## VSTe (space group P2/m)
rVV10 results
magnetic moment: 0.2 Bohr magnetons per atom